| formula | space group | case | functional | remark | result |
|---|---|---|---|---|---|
| gas-phase negative ion formation via e⁻ + WOF4(AsH3) → WF4(AsH3) + O⁻ | - | - | r2SCAN-D4//ωB97X-D3(BJ) | not checked against measurements | minimum energy thermochemically required for the reaction at 0 K 6.02 eV |
| amorphous HfO2 with 6.7 OH per nm² | - | reaction O-H* + AlMe2(OiPr) → O-AlMe2* + iPrOH (AlMe2(OiPr) = isopropoxodimethylaluminium), 1.19 nm² cell, gas at 10 Pa | transition-state theory on optB88-vdW//r2SCAN+rVV10 | r2SCAN+rVV10 missed its lab check on sticking probabilities; includes a rearrangement of the surface; one patch of a glass that a learned potential made | base-10 logarithm of the per-site net rate in s⁻¹ at 150 °C, assuming no competing reactions 4.4; base-10 logarithm of the per-site net rate in s⁻¹ at 250 °C, assuming no competing reactions 4.3; base-10 logarithm of the per-site net rate in s⁻¹ at 350 °C, assuming no competing reactions 4.3; base-10 logarithm of the per-site net rate in s⁻¹ at 450 °C, assuming no competing reactions 4.3 |
| pristine RuAl(110) | - | Si atom (in C2H6Si; bonded to 2 C, and to 2 Ru of the surface) of reacted SiMe2Cl2 (split into C2H6Si (on Ru) and 2 × Cl (on Al and Ru)), at a coverage of 1.00/nm² | r2SCAN ΔSCF on r2SCAN+rVV10 geometries | its lab check passed, but had no case like this; other products may be lower | Si 2p3/2 XPS peak position on a Fermi-referenced binding-energy scale calibrated with one measured line 99.15 eV |
| initially bare Si(100), with buckled dimers (p(2×2)), after adsorbing 5.1 F per nm² | - | removal of one surface atom as SiF(g), 1.18 nm² cell | rev-vdW-DF2//r2SCAN+rVV10 | not checked against measurements; an upper bound | removal energy at the easiest site found, with any ligands taken from the surface 5.45 eV |
| bare (0001)-oriented ruthenium surface | - | N atom (bonded to N and C, and to 2 Ru of the surface) of intact adsorbed benzotriazole, at a coverage of 0.99/nm² | r2SCAN on r2SCAN+rVV10 geometries | - | Q_Bader of N (ground state) -0.71 e; Bader atomic charge q(N) in the core-hole final state, hole charge counted -0.85 e; Bader electron gain ΔN of the adsorbate in response to core ionization (overestimates the transferred charge) 0.91 |
| the reaction HI* → H* + I* on Mo(111) | - | - | rev-vdW-DF2 | this method missed its lab check | energy barrier for the surface reaction from the adsorbed initial state 0.11 eV; energy of the activated complex relative to the reactant in the gas phase -0.68 eV |
| HfN | Fm-3m | randomly placed Al atoms on Hf sites, 5.8 per 100 lattice sites, or 12% of the Hf sites, atoms at rest, averaged over directions | LDA + Kubo-Greenwood on PBEsol geometries | not checked against measurements | ρ_res 25.3 μΩ cm; ratio of residual resistivity ρ_0 to defect content 4.4 μΩ cm per % of sites |
| Ag in place of one W atom 3.1 Å below the Si-terminated tetragonal WSi2(112) surface | - | - | rev-vdW-DF2 | - | Ag height above the topmost atoms of the clean surface -3.20 Å; off-site relaxation distance of silver 0.06 Å; Ag–Si nearest-neighbour distance 2.60 Å; QTAIM charge of Ag -0.32 e; maximum host-atom displacement 0.34 Å |
| bare Cu(111) | - | reaction Hf(NO3)4 → HfN4O12* (with its ring open) at a full inhibitor layer of acetic acid (bound by AcOH → C2H3O2* + ½ H2; 6.7 per nm²), 1.48 nm² cell | optB88-vdW//r2SCAN+rVV10 | not checked against measurements; an unconfirmed saddle; the inhibitors move aside, over an unknown barrier | transition-state level, with the zero of energy at the separated reactants 0.25 eV; transition-state energy relative to the adsorbed state 1.04 eV |
| pseudomorphic Os on Ag(110) | - | - | r2SCAN+rVV10 | - | biaxial strain ε vs. fcc (110) at equal volume per atom (tensile > 0) 6.8 % |
| low-density a-InGaZnO4 (ρ = 5.24 g/cm³) | - | 11 O atoms (those within 4 Å of the defect) at interstitial H (charge -1; as H on metal; nearest metals Ga at 1.6 Å, In at 2.0 Å, Ga at 2.9 Å, Ga at 3.1 Å and Ga at 3.1 Å) | DFT-r2SCAN | not checked against measurements; a learned potential made the glass; usually not the lowest form at this charge; without the cell's charged background, about 0.2 eV higher per unit of positive charge | mean O 1s ΔBE (initial state, same atoms, defective minus defect-free) -0.25 eV |
| gaseous MoCl3(NCMe) | - | name: (acetonitrile)trichloromolybdenum | PBE0-D3(BJ)//ωB97X-D3(BJ) | not checked against measurements | IE_v 7.82 eV; AIE 6.87 eV; VEA 1.32 eV; adiabatic EA 2.22 eV; anion VDE 2.81 eV |